First-principles data

| compound | system | functional | remark | ¹⁷O quadrupolar coupling constant C_Q [MHz] | electric-field-gradient (EFG) asymmetry η |
|---|---|---|---|---|---|
| amorphous indium gallium zinc oxide with an atomic ratio of In:Ga:Zn = 2:1:1 | O atom (neighbours In at 2.05 Å (which has 5 O), In at 2.09 Å (6 O), In at 2.19 Å (6 O); 2.94 Å from the defect) at an O vacancy (charge 0; the missing O was bonded to 1 In, 2 Ga and 1 Zn; nearest metals Ga at 1.6 Å, Ga at 1.6 Å, In at 2.2 Å, Zn at 2.4 Å and In at 3.7 Å) | HSE06 on r2SCAN geometries | such values missed their lab check; a learned potential made the glass | 3.81 | 0.78 |